Calculated properties

amorphous InGaZnO4 (cooled at 270 K/ps), O atom (bonded to 2 In and 2 Ga; 3.27 Å from the defect) at an O vacancy holding two H (charge 0; as two H on metals; the missing O was bonded to 2 Ga and 1 Zn; nearest metals Zn at 1.8 Å, Ga at 2.0 Å, Ga at 2.2 Å, In at 3.6 Å and Zn at 3.7 Å)
functional: DFT (r2SCAN)
remark: such values missed their lab check; a learned potential made the glass; includes a lasting rearrangement of the glass
C_Q (e²qQ/h) of ¹⁷O: 1.43 MHz
asymmetry parameter of the nuclear quadrupole interaction: 0.64